Calculated properties

When Ga$_2$PAs (#156) is calculated with GFN1-xTB (tight binding), the lowest Γ-point phonon frequency excluding acoustic modes (imaginary reported as negative) is 59.25 cm⁻¹.
When GeSi$_{11}$ (#156) is calculated with SevenNet-l3i5 (machine-learned potential), the lowest Γ-point phonon frequency excluding acoustic modes (imaginary reported as negative) is 62.88 cm⁻¹.
When Pt$_8$Ge$_3$Si$_5$ (#6) is calculated with SevenNet-l3i5 (machine-learned potential), the lowest Γ-point phonon frequency excluding acoustic modes (imaginary reported as negative) is -30.01 cm⁻¹.
When Cd2SSe (P-4m2) (+1% uniaxial strain along [100]) is calculated with PBEsol+D3, the lowest Γ-point phonon frequency excluding acoustic modes (imaginary reported as negative) is 41.50 cm⁻¹.
When B1 carborundum (+3% biaxial strain in the (001) plane, other dimensions held) is calculated with PET-MAD-S 1.6 (machine-learned potential), the lowest Γ-point phonon frequency excluding acoustic modes (imaginary reported as negative) is 207.5 cm⁻¹.
When Cu3Sn (P63/mmc) is calculated with DFT (LDA), the lowest Γ-point phonon frequency excluding acoustic modes (imaginary reported as negative) is 86.89 cm⁻¹.
When tetragonal strontium titanium oxide (-1% uniaxial strain along [001]) is calculated with PET-OMat-S (machine-learned potential), the lowest Γ-point phonon frequency excluding acoustic modes (imaginary reported as negative) is -140.5 cm⁻¹.
We ran DFT-PBEsol on Ta3VO10 (Pm) (-1.5% biaxial strain in the (100) plane) and found that its lowest Γ-point phonon frequency excluding acoustic modes (imaginary reported as negative) is -60.65 cm⁻¹.
When rock-salt HfN (Fm-3m) (-2.4% biaxial strain in the (001) plane) is calculated with DFT-PBE, the lowest Γ-point phonon frequency excluding acoustic modes (imaginary reported as negative) is 459.4 cm⁻¹.
We ran PET-OMat-S (machine-learned potential) on 4H-Cu (P63/mmc) and found that its lowest Γ-point phonon frequency excluding acoustic modes (imaginary reported as negative) is 75.87 cm⁻¹.
We ran PET-MAD-S 1.6 (machine-learned potential) on sodium nitrite (#44) (+1.5% shear strain between [001] and [100]) and found that its lowest Γ-point phonon frequency excluding acoustic modes (imaginary reported as negative) is 127.1 cm⁻¹.
When Cd2Zn2Se2TeS (P3m1) (on the lattice of Hg2Zn2Se2TeS) is calculated with DFT-PBEsol, the lowest Γ-point phonon frequency excluding acoustic modes (imaginary reported as negative) is 28.28 cm⁻¹.
When zincblende gallium(III) arsenide (+0.75% biaxial strain in the (110) plane) is calculated with DFT (LDA), the lowest Γ-point phonon frequency excluding acoustic modes (imaginary reported as negative) is 266.8 cm⁻¹.
When ZnCdTe$_2$ (#115) is calculated with PBEsol+D3(BJ)+U, the lowest Γ-point phonon frequency excluding acoustic modes (imaginary reported as negative) is 37.79 cm⁻¹.
We ran DFT (LDA) on ZnO (P42/mnm) and found that its lowest Γ-point phonon frequency excluding acoustic modes (imaginary reported as negative) is 30.89 cm⁻¹.
We ran vdW-DF-C09 on LiFeN (#186) (+1.5% uniaxial strain along [0001]) and found that its lowest Γ-point phonon frequency excluding acoustic modes (imaginary reported as negative) is 53.47 cm⁻¹.